DFT results

At the DD-PBE0 on HSE06 geometries level, Fe$_{\mathrm{i}}$ in m-HfO$_2$ (charge -1, spin 1/2, about C1 symmetry, nucleus: Hf with 7 O at 2.08 to 2.28 Å and 1 Fe at 2.74 Å, 2.74 Å from the atom with the most spin) (remark: hardly checked against measurements for such a metal; the orbital term is left out, and may be large; the isotropic part lacks core polarization) shows an isotropic component of the ¹⁷⁷Hf hyperfine tensor of -10.6 MHz and an axial part (A∥ − A$_{iso}$)/2 of the ¹⁷⁷Hf hyperfine tensor of -3.14 MHz.